Computed values

YScAlN3 in C2/m, no. 12 by PBEsol (remark: doubtful: the gap is so narrow that the bands may be inverted) → me* 0.18 m0
NbSi3C2Ge2 in Amm2, no. 38 by PBEsol → near-Fermi-level density of states (DOS, window half-width ≈ 0.2 eV) 0.336 states/eV per atom
Ga4PN3 in P-43m by r²SCAN → volume 13.4 Å³ per atom
LaYNb2O8 in C2, no. 5, uniaxial strain ε = -1.5% along [010] by PBE → maximum distance from La to its first-shell neighbors 2.508 Å, mean strain normal to the load axis 0.267 %